Computed values

* the transition state of the gas-phase ligand exchange Ni(EtCp)2 + AlH3 → NiH(EtCp) + AlH2(EtCp), triplet path, step 1 of 2: ωB97X-D3(BJ) imaginary frequency magnitude 182 cm^-1, net charge of the first reactant fragment from Hirshfeld population analysis 0.27 e, net spin population on the first reactant fragment 1.98
* transition state of the gas-phase ligand exchange Cu(Me-amd) + BH3 → CuH + BH2N(C(CH3)(NCH3))(CH3), singlet path, step 2 of 2; Me-amd: N,N'-dimethylacetamidinate: ωB97X-D3(BJ) imaginary frequency magnitude 274 cm^-1, d(Cu–B) of the additional bond between the reactants 2.15 angstrom, Mayer bond order of the extra copper–boron bond connecting the two reactant fragments 0.48, net charge of the first reactant fragment from Hirshfeld population analysis 0.34 e
* transition state of the gas-phase ligand exchange Ru(C2H5)Cp(CO)2 + AlCl3 → Ru(C2H5)Cl(CO)2 + AlCpCl2, step 1 of the 2-step singlet mechanism: ωB97X-D3(BJ) imaginary frequency magnitude 51 cm^-1, net charge of the first reactant fragment from Hirshfeld population analysis 0.31 e
* saddle point of the gas-phase MoO2Cl2 + C6H5OH → MoO2(OC6H5)Cl + HCl reaction, singlet path; second reactant: a molecular model of a phenolic hydroxyl; surface modeled: an oxidised carbon mask, or a resist: ωB97X-D3(BJ) imaginary frequency magnitude 732 cm^-1, net charge of the first reactant fragment from Hirshfeld population analysis -0.05 e
* the transition state of the gas-phase silylation Rh(CH2CHCH2)3 + SiHCl3 → Rh(CH2CHCH2)2(SiCl3) + CH3CHCH2, singlet path: ωB97X-D3(BJ) imaginary frequency magnitude 749 cm^-1, d(Rh–H) of the additional bond between the reactants 1.56 angstrom, Mayer bond order of the extra rhodium–hydrogen bond connecting the two reactant fragments 0.51, d(C–Si) of the additional bond between the reactants 2.87 angstrom, Mayer bond order of the extra carbon–silicon bond connecting the two reactant fragments 0.12, net charge of the first reactant fragment from Hirshfeld population analysis 0.20 e
* transition structure for RhH(CH3O)Cl(CO) formation from RhCl(CO) and CH3OH by gas-phase oxidative addition, triplet PES: ωB97X-D3(BJ) imaginary frequency magnitude 1218 cm^-1, net charge of the first reactant fragment from Hirshfeld population analysis 0.04 e, net spin population on the first reactant fragment 1.58
* saddle point of the gas-phase WF6 + SiH(OSiH3)3 → WHF5 + SiF(OSiH3)3 reaction, singlet path; second reactant: a molecular model of a hydride; surface modeled: silica: ωB97X-D3(BJ) imaginary frequency magnitude 46 cm^-1, d(W–Si) of the additional bond between the reactants 3.03 angstrom, Mayer bond order of the extra tungsten–silicon bond connecting the two reactant fragments 0.18, net charge of the first reactant fragment from Hirshfeld population analysis -0.03 e
* gas-phase protonolysis TS for NbCl5 + N2H4 → Nb(NH2NH)Cl4 + HCl, step 1 of the 2-step singlet mechanism: ωB97X-D3(BJ) imaginary frequency magnitude 58 cm^-1, d(Cl–H) of the additional bond between the reactants 2.00 angstrom, Mayer bond order of the extra chlorine–hydrogen bond connecting the two reactant fragments 0.24, net charge of the first reactant fragment from Hirshfeld population analysis -0.34 e
* transition state of the gas-phase reaction HfCpCl3 + SiCl(OSiH3)3 → HfCl4 + Si(OSiH3)3(cyclo[CHCHCHCHCH]), singlet path; second reactant: a molecular model of a chloride; surface modeled: silica: ωB97X-D3(BJ) imaginary frequency magnitude 134 cm^-1, d(Cl–Si) of the additional bond between the reactants 2.70 angstrom, Mayer bond order of the extra chlorine–silicon bond connecting the two reactant fragments 0.32, net charge of the first reactant fragment from Hirshfeld population analysis 0.19 e
* transition state of the gas-phase ligand exchange TiCpCl3 + Si2H6 → TiHCpCl2 + SiH3SiH2Cl, on the singlet surface: ωB97X-D3(BJ) imaginary frequency magnitude 228 cm^-1, d(Ti–Si) of the additional bond between the reactants 3.10 angstrom, Mayer bond order of the extra titanium–silicon bond connecting the two reactant fragments 0.22, net charge of the first reactant fragment from Hirshfeld population analysis 0.05 e
* TS of the protolysis MoCl4(g) + (CH3)2NNH2(g) → Mo(CH3N(CH3)NH)Cl3(g) + HCl(g), triplet PES: ωB97X-D3(BJ) imaginary frequency magnitude 205 cm^-1, net charge of the first reactant fragment from Hirshfeld population analysis -0.24 e, net spin population on the first reactant fragment 1.95
* the transition state of the gas-phase abstraction Ru(CH2CHCHCH2)(PhEt) + CH3 → Ru(cyclo[C(CH2CH2)CHCHCHCHCH])(CH2CHCHCH2) + CH4, doublet path; PhEt: ethylbenzene: ωB97X-D3(BJ) imaginary frequency magnitude 1869 cm^-1, net charge of the first reactant fragment from Hirshfeld population analysis 0.02 e, net spin population on the first reactant fragment 0.51
* TS of HfCl4(g) + Si(OH)(CH3)(OSiH3)2(g) → Hf(OSi(CH3)(OSiH3)2)Cl3(g) + HCl(g), singlet path; second reactant: a molecular model of a silanol beside a methyl; surface modeled: a low-k organosilicate: ωB97X-D3(BJ) (remark: another of the model's groups binds in the highest saddle, which may lie too low) imaginary frequency magnitude 442 cm^-1, d(Hf–O) of the additional bond between the reactants 2.31 angstrom, Mayer bond order of the extra hafnium–oxygen bond connecting the two reactant fragments 0.31, net charge of the first reactant fragment from Hirshfeld population analysis -0.04 e
* activated complex in the gas-phase abstraction reaction of ScBr3 with atomic hydrogen that yields ScBr2 and HBr, on the doublet potential energy surface: ωB97X-D3(BJ) imaginary frequency magnitude 220 cm^-1, net charge of the first reactant fragment from Hirshfeld population analysis -0.14 e, net spin population on the first reactant fragment 0.98
* the transition state of the gas-phase ligand exchange Pt(acac)2 + SiH2Cl2 → Pt(acac)Cl + SiH2ClOC(CH3)(CHC(CH3)(O)), singlet path, step 1 of 2; acac: acetylacetonate: ωB97X-D3(BJ) imaginary frequency magnitude 152 cm^-1, net charge of the first reactant fragment from Hirshfeld population analysis 0.18 e
* transition state of the gas-phase protolysis Cu(hfac)(vtms) + HCl → Cu(vtms)Cl + Hhfac, singlet path; Hhfac: hexafluoroacetylacetone (enol), hfac: hexafluoroacetylacetonate, vtms: vinyltrimethylsilane, SiC5H12: ωB97X-D3(BJ) imaginary frequency magnitude 160 cm^-1, net charge of the first reactant fragment from Hirshfeld population analysis 0.05 e
* transition state of the gas-phase reaction Mo(CO)5 + Si(NH2)(OSiH3)3 → MoH(NHSi(OSiH3)3)(CO)5, singlet path; second reactant: a molecular model of an amino group on oxide; surface modeled: silicon oxynitride: ωB97X-D3(BJ) imaginary frequency magnitude 1086 cm^-1, d(C–H) of the additional bond between the reactants 1.70 angstrom, Mayer bond order of the extra carbon–hydrogen bond connecting the two reactant fragments 0.20, net charge of the first reactant fragment from Hirshfeld population analysis 0.27 e
* gas-phase protonolysis TS for SiHCl3 + H2O2 → SiCl3OOH + H2, on the singlet surface: ωB97X-D3(BJ) imaginary frequency magnitude 1365 cm^-1, d(Si–H) of the additional bond between the reactants 1.92 angstrom, Mayer bond order of the extra silicon–hydrogen bond connecting the two reactant fragments 0.15, net charge of the first reactant fragment from Hirshfeld population analysis -0.08 e
* transition state of the gas-phase reaction Mo(CO)5 + SiH3NHSiH3 → MoH(N(SiH3)2)(CO)5, singlet path; second reactant: a molecular model of an imide bridge; surface modeled: silicon nitride: ωB97X-D3(BJ) imaginary frequency magnitude 1028 cm^-1, d(C–H) of the additional bond between the reactants 1.71 angstrom, Mayer bond order of the extra carbon–hydrogen bond connecting the two reactant fragments 0.20, net charge of the first reactant fragment from Hirshfeld population analysis 0.31 e
* TS of Si(OCH3)3(CH2CH2CH3) + Si(OH)(CH3)(OSiH3)2 → Si(CH3)(OSiH3)2(OSi(OCH3)2(CH2CH2CH3)) + CH3OH (gas phase), singlet path; second reactant: a molecular model of a silanol beside a methyl; surface modeled: a low-k organosilicate: ωB97X-D3(BJ) imaginary frequency magnitude 859 cm^-1, net charge of the first reactant fragment from Hirshfeld population analysis 0.11 e
* transition state of the gas-phase abstraction Ni(tmeda)Cl2 + CH3 → Ni(tmeda)Cl + CH3Cl, doublet path; tmeda: tetramethylethylenediamine: ωB97X-D3(BJ) (remark: spin-contaminated) imaginary frequency magnitude 639 cm^-1, d(Ni–C) of the additional bond between the reactants 2.35 angstrom, Mayer bond order of the extra nickel–carbon bond connecting the two reactant fragments 0.37, net charge of the first reactant fragment from Hirshfeld population analysis -0.11 e, net spin population on the first reactant fragment 1.14
* transition state of the gas-phase silylation Ir(acac)(CO)2 + SiHCl3 → Ir(SiCl3)(CO)2 + Hacac, singlet path, step 2 of 2; Hacac: acetylacetone (enol), acac: acetylacetonate: ωB97X-D3(BJ) imaginary frequency magnitude 162 cm^-1, d(Ir–H) of the additional bond between the reactants 1.53 angstrom, Mayer bond order of the extra iridium–hydrogen bond connecting the two reactant fragments 0.87, net charge of the first reactant fragment from Hirshfeld population analysis 0.09 e
* abstraction saddle point of the gas-phase reaction GeCl4 + SiH3 → GeCl3 + SiH3Cl, on the doublet potential energy surface: ωB97X-D3(BJ) imaginary frequency magnitude 376 cm^-1, d(Ge–Si) of the additional bond between the reactants 4.82 angstrom, Mayer bond order of the extra germanium–silicon bond connecting the two reactant fragments 0.12, net charge of the first reactant fragment from Hirshfeld population analysis -0.09 e, net spin population on the first reactant fragment 0.43
* transition state of the gas-phase ligand exchange Pt(MeCp)(CH3)3 + SiH2I2 → Pt(MeCp)(CH3)2I + SiH2ICH3, on the singlet surface: ωB97X-D3(BJ) imaginary frequency magnitude 135 cm^-1, d(Pt–Si) of the additional bond between the reactants 2.48 angstrom, Mayer bond order of the extra platinum–silicon bond connecting the two reactant fragments 0.29, d(Pt–H) of the additional bond between the reactants 1.82 angstrom, Mayer bond order of the extra platinum–hydrogen bond connecting the two reactant fragments 0.30, net charge of the first reactant fragment from Hirshfeld population analysis 0.16 e
* transition state of the gas-phase reaction Hf(CH3O)3Cp + SiF(OH)(OSiH3)2 → Hf(OSiF(OSiH3)2)(CH3O)2Cp + CH3OH, singlet path; second reactant: a molecular model of a silanol beside a fluoride; surface modeled: silica: ωB97X-D3(BJ) imaginary frequency magnitude 670 cm^-1, net charge of the first reactant fragment from Hirshfeld population analysis 0.13 e
* transition structure for IrH(NH2)Cl3 formation from IrCl3 and NH3 by gas-phase oxidative addition, triplet PES: ωB97X-D3(BJ) imaginary frequency magnitude 1275 cm^-1, d(Cl–N) of the additional bond between the reactants 4.19 angstrom, Mayer bond order of the extra chlorine–nitrogen bond connecting the two reactant fragments 0.12, net charge of the first reactant fragment from Hirshfeld population analysis -0.25 e, net spin population on the first reactant fragment 1.60
* transition state of the gas-phase reaction Ru(tmm)(CO)2 + Si(OH)(CH3)(OSiH3)2 → RuH(OSi(CH3)(OSiH3)2)(tmm)(CO)2, singlet path; second reactant: a molecular model of a silanol beside a methyl; surface modeled: a low-k organosilicate; tmm: trimethylenemethane: ωB97X-D3(BJ) imaginary frequency magnitude 929 cm^-1, d(C–H) of the additional bond between the reactants 1.86 angstrom, Mayer bond order of the extra carbon–hydrogen bond connecting the two reactant fragments 0.17, net charge of the first reactant fragment from Hirshfeld population analysis 0.32 e
* transition state of the gas-phase ligand exchange CoCp2 + AlH3 → CoHCp + AlH2Cp, doublet path, step 1 of 2: ωB97X-D3(BJ) imaginary frequency magnitude 304 cm^-1, d(Co–Al) of the additional bond between the reactants 2.89 angstrom, Mayer bond order of the extra cobalt–aluminum bond connecting the two reactant fragments 0.15, net charge of the first reactant fragment from Hirshfeld population analysis 0.26 e, net spin population on the first reactant fragment 0.99
* transition state of the gas-phase reaction MoCp2 + Si(NH2)4 → MoH(NHSi(NH2)3)Cp2, triplet path; second reactant: a molecular model of an amino group; surface modeled: silicon nitride: ωB97X-D3(BJ) imaginary frequency magnitude 1327 cm^-1, net charge of the first reactant fragment from Hirshfeld population analysis 0.10 e, net spin population on the first reactant fragment 1.82
* the transition state of the gas-phase reaction Hf(CH3O)3Cp + Si(NH2)4 → Hf(CH3O)2(NH2)Cp + Si(NH2)3(OCH3), singlet path, step 2 of 2; second reactant: a molecular model of an amino group; surface modeled: silicon nitride: ωB97X-D3(BJ) (remark: another of the model's groups binds in the highest saddle, which may lie too low) imaginary frequency magnitude 119 cm^-1, d(Hf–N) of the additional bond between the reactants 2.41 angstrom, Mayer bond order of the extra hafnium–nitrogen bond connecting the two reactant fragments 0.35, net charge of the first reactant fragment from Hirshfeld population analysis -0.07 e
* TS of WCl5(g) + Si(NH2)4(g) → W(NHSi(NH2)3)Cl4(g) + HCl(g), doublet path, step 2 of 2; second reactant: a molecular model of an amino group; surface modeled: silicon nitride: ωB97X-V (remark: another of the model's groups binds in the highest saddle, which may lie too low) imaginary frequency magnitude 45 cm^-1, d(W–N) of the additional bond between the reactants 2.23 angstrom, Mayer bond order of the extra tungsten–nitrogen bond connecting the two reactant fragments 0.60, d(Cl–Si) of the additional bond between the reactants 3.36 angstrom, Mayer bond order of the extra chlorine–silicon bond connecting the two reactant fragments 0.13, net charge of the first reactant fragment from Hirshfeld population analysis -0.42 e
* transition state for gas-phase ligand exchange between SiHCl3 and Si2H6 to give SiH2Cl2 and SiH3SiH2Cl, on the singlet surface: ωB97X-D3(BJ) imaginary frequency magnitude 226 cm^-1, length of the additional Si–Si bond between the two reactants 2.96 angstrom, Mayer bond order for the extra Si-Si bond linking the two reactants 0.19, net charge of the first reactant fragment from Hirshfeld population analysis -0.10 e